Computed values

We ran DFT (LDA) on tetragonal GaRu4Ti5 (110) in P4/mmm, no. 123 (8.7 Å film) (remark: doubtful: it includes the strain energy of another functional's geometry) and found that its surface formation energy is 2.71 J/m².